With the free ion's multiplets, we obtain for AsSmTe (space group Pnma) a free f ion's effective moment at 300 K of 1.6 μB.
Calculations on I3RbYb (space group Pnma) with the free ion's multiplets yield a free f ion's effective moment at 300 K of 0.00 μB.
Calculations on CeOCl (space group P4/nmm) with the free ion's multiplets yield a free f ion's effective moment at 300 K of 2.6 μB.
With the free ion's multiplets, we obtain for RbEuTa2O7 (space group P4/mmm) a free f ion's effective moment at 300 K of 3.1 μB.
Calculations on antiperovskite AlCSm3 with the free ion's multiplets yield a free f ion's effective moment at 300 K of 1.6 μB.
Calculations on GdHgPt4 (space group F-43m) with the free ion's multiplets yield a free f ion's effective moment at 300 K of 7.9 μB.
With the free ion's multiplets, we obtain for hexagonal O3Yb2 a free f ion's effective moment at 300 K of 4.5 μB.
Calculations on YbOCl (space group P213) with the free ion's multiplets yield a free f ion's effective moment at 300 K of 4.5 μB.
With the free ion's multiplets, we obtain for CsHoS2 (space group P63/mmc) a free f ion's effective moment at 300 K of 10.5 μB.
With the free ion's multiplets, we obtain for EuNiIr (space group Imma) a free f ion's effective moment at 300 K of 3.1 μB.